Simulation summary

Task: estimate the r²SCAN result for LaAl2Ge2 [No. 164].
Answer: D_calc 4.99 g/cm³, decomposition energy (negative if stable) -34 meV per atom, cohesion energy 4.32 eV atom⁻¹ and electronic density of states at the Fermi level N(EF) 0.35 per eV per atom

Task: estimate the r2SCAN+rVV10 result for AlS [No. 194].
Answer: D_calc 2.24 g/cm³, decomposition energy (negative if stable) 39 meV per atom and cohesion energy 4.42 eV atom⁻¹

Q: What does r2SCAN+rVV10 give for V5As3 [No. 62]?
A: The D_calc is 6.68 g/cm³, the decomposition energy (negative if stable) is 47 meV per atom, the cohesion energy is 4.80 eV atom⁻¹ and the electronic density of states at the Fermi level N(EF) is 0.28 per eV per atom.

Q: What does r²SCAN give for LuZr2N3 [No. 71]?
A: The D_calc is 8.95 g/cm³, the decomposition energy (negative if stable) is 9 meV per atom, the cohesion energy is 7.00 eV atom⁻¹ and the electronic density of states at the Fermi level N(EF) is 0.25 per eV per atom.

Task: estimate the r²SCAN result for Ta2GaB [No. 194].
Answer: D_calc 12.38 g/cm³, cohesion energy 6.78 eV atom⁻¹ and electronic density of states at the Fermi level N(EF) 0.211 per eV per atom

Task: estimate the r²SCAN result for Cu2ZrSn [No. 194].
Answer: D_calc 8.31 g/cm³, decomposition energy (negative if stable) 15 meV per atom, cohesion energy 4.48 eV atom⁻¹ and electronic density of states at the Fermi level N(EF) 0.17 per eV per atom

Q: What does r²SCAN give for Mn3Pd7 [No. 65]?
A: The D_calc is 10.18 g/cm³, the decomposition energy (negative if stable) is 11 meV per atom, the cohesion energy is 4.25 eV atom⁻¹ and the electronic density of states at the Fermi level N(EF) is 0.60 per eV per atom.

Q: What does r²SCAN give for Mg4CdTe5 [No. 82]?
A: The D_calc is 4.13 g/cm³, the decomposition energy (negative if stable) is 2 meV per atom and the cohesion energy is 2.89 eV atom⁻¹.

Q: What does r2SCAN+rVV10 give for MgCdTeS [R3m]?
A: The D_calc is 4.33 g/cm³, the decomposition energy (negative if stable) is 153 meV per atom and the cohesion energy is 3.14 eV atom⁻¹.

Q: What does r²SCAN give for YTi7Nb8C16 [No. 2]?
A: The D_calc is 6.40 g/cm³, the decomposition energy (negative if stable) is 41 meV per atom, the cohesion energy is 7.34 eV atom⁻¹ and the electronic density of states at the Fermi level N(EF) is 0.30 per eV per atom.

Task: estimate the r2SCAN+rVV10 result for Hf3PSe3 [No. 214].
Answer: D_calc 9.10 g/cm³, decomposition energy (negative if stable) -32 meV per atom and cohesion energy 6.03 eV atom⁻¹

Q: What does r²SCAN give for Sr8Cr7O28(SO4) [No. 1]?
A: The D_calc is 3.92 g/cm³, the decomposition energy (negative if stable) is 1 meV per atom and the cohesion energy is 5.30 eV atom⁻¹.

Task: estimate the HSE result for La2SiP [No. 63].
Answer: D_calc 5.17 g/cm³ and decomposition energy (negative if stable) 4 meV per atom

Q: What does r2SCAN+rVV10 give for Zr3BiTe [No. 129]?
A: The D_calc is 7.94 g/cm³, the decomposition energy (negative if stable) is 142 meV per atom, the cohesion energy is 5.15 eV atom⁻¹ and the electronic density of states at the Fermi level N(EF) is 0.67 per eV per atom.

Task: estimate the r²SCAN result for CaIrGa [No. 62].
Answer: D_calc 8.72 g/cm³, decomposition energy (negative if stable) -2 meV per atom, cohesion energy 4.68 eV atom⁻¹ and electronic density of states at the Fermi level N(EF) 0.42 per eV per atom

Q: What does r2SCAN+rVV10 give for SrCaNi [No. 11]?
A: The D_calc is 3.23 g/cm³, the decomposition energy (negative if stable) is 44 meV per atom, the cohesion energy is 3.04 eV atom⁻¹ and the electronic density of states at the Fermi level N(EF) is 0.70 per eV per atom.